Calculated properties

| Formula | Space group | System | Theory | Result |
|---|---|---|---|---|
| MgZnSe2 | R-3m | - | vdW-DF-cx | atomic volume 19.5 Å³/atom |
| Li3PSeS3 | Amm2 | - | MACE-MPA-0+D3(BJ) (machine-learned potential) | E_form -0.97 eV/atom |
| GaAlNP | P3m1 | (10-10) plane strained biaxially by -1% | r²SCAN+rVV10 | E_strain 2.137 meV/atom; mean in-plane stress σ_∥ (positive = tensile) -2.354 GPa |
| PtPdNi2Ge4 | Pm | (001) plane strained biaxially by -1% | WC | computed band gap 0.00 eV |
| MoReTe4 | P-6m2 | - | TPSS | net spin moment 0.12 μ_B/atom |
| WSe2 | - | sheet | DFT-PBEsol | average nearest-neighbor distance 2.523 Å; thickness between the outermost atoms 3.349 Å; a 3.268 Å; mean bond length between the Se site and its 3 nearest neighbours 2.523 Å |
| SbP4TaO10 | Pc | (010) plane strained biaxially by -1.5% | DFT-PBE | maximum first-shell bond length around oxygen 2.074 Å; strain perpendicular to the (010) plane 1.716 % |
| aragonite-type LaBO3 | - | at 6 GPa | DFT-HSE06 | computed band gap 6.91 eV |